Simulation summary

Compound	Symmetry	System	Theory	Remark	Result
RuNiAl2	P4mm	+1.5% uniaxial strain along [001], other dimensions held	DFT (PBE)	-	mean NN distance 2.554 Å; shortest Ru nearest-neighbour distance 2.548 Å; maximum first-shell Ru–neighbour separation r_max 3.094 Å
Ti₂ZrPb₃O₉	No. 25	-	DFT (PBE)	-	a 3.947 Å; lattice parameter b 11.75 Å; volumetric mass density 7.316 g/cc; mean NN distance 2.021 Å; shortest O nearest-neighbour distance 1.742 Å; maximum first-shell O–neighbour separation r_max 2.127 Å
Al₂CuAg	No. 8	[001] axis strained by +1.6%, remaining dimensions unchanged	r2SCAN meta-GGA	-	DOS within ~0.2 eV of EF 0.310 states/eV per atom; average Fermi velocity 10.27 10⁵ m/s
CuAlSn2P4	I-4	-	DFT (PBE)	doubtful: it includes the strain energy of another functional's geometry	formation enthalpy -0.21 eV per atom